First-principles data

We ran r2SCAN+rVV10 on monoclinic TaSe3 (space group P21/m) and found that its density is 7.92 g/cm³, its energy above competing phases is -52 meV/atom, its cohesive energy is 4.84 eV/atom and its states at Fermi level is 0.15 per eV per atom.
When Li4Ni3V3Sb2O16 (space group Cm) is calculated with r2SCAN+U, the density is 4.98 g/cm³ and the energy above competing phases is 44 meV/atom.
We ran r2SCAN meta-GGA on orthorhombic BaLaGaO4 (space group P212121) and found that its density is 6.34 g/cm³, its energy above competing phases is -27 meV/atom and its cohesive energy is 5.85 eV/atom.
When orthorhombic Li2BaAu3 (space group Cmcm) is calculated with DFT (PBEsol), the density is 9.57 g/cm³, the energy above competing phases is 22 meV/atom and the states at Fermi level is 0.33 per eV per atom.
We ran r2SCAN meta-GGA on trigonal Na6Sr18InRu5O36 (space group P-3) and found that its density is 5.17 g/cm³, its energy above competing phases is 18 meV/atom, its cohesive energy is 5.04 eV/atom and its states at Fermi level is 0.41 per eV per atom.
When cubic Zr4Co7Ga6 (space group Im-3m) is calculated with r2SCAN meta-GGA, the density is 7.98 g/cm³, the energy above competing phases is 59 meV/atom, the cohesive energy is 4.68 eV/atom and the states at Fermi level is 0.55 per eV per atom.
When hexagonal Hf6PtBi2 (space group P-62m) is calculated with r2SCAN meta-GGA, the density is 14.15 g/cm³, the energy above competing phases is -22 meV/atom, the cohesive energy is 5.83 eV/atom and the states at Fermi level is 0.50 per eV per atom.
We ran r2SCAN meta-GGA on trigonal BaMgO2 (space group P3121) and found that its density is 4.74 g/cm³, its energy above competing phases is 55 meV/atom and its cohesive energy is 5.17 eV/atom.